## a single Co adatom on Cu(100) with Sn in a quarter of its top layer
transition-state theory on RPBE with r2SCAN+rVV10's prefactor results
remark: not checked against measurements; the adatom is metastable, as it's lower once it enters or rearranges the surface; the added element's arrangement is assumed; the prefactor is assumed, and may be tenfold off
rate per path of exchange with a surface atom (25 °C): 3.7e+07 s⁻¹
rate per path of exchange with a surface atom (100 °C): 3.9e+08 s⁻¹
rate per path of exchange with a surface atom (250 °C): 5.8e+09 s⁻¹
rate per path of exchange with a surface atom (400 °C): 2.6e+10 s⁻¹

## single Ru adatom on the W_0.75Ag_0.25 top layer of W(110)
transition-state theory on r2SCAN+rVV10 results
remark: not checked against measurements; the added element's arrangement is assumed; the prefactor is assumed, and may be tenfold off
rate per path of exchange with a surface atom (25 °C): 2.1e-14 s⁻¹
rate per path of exchange with a surface atom (100 °C): 4.1e-09 s⁻¹
rate per path of exchange with a surface atom (250 °C): 0.0043 s⁻¹
rate per path of exchange with a surface atom (400 °C): 9.5 s⁻¹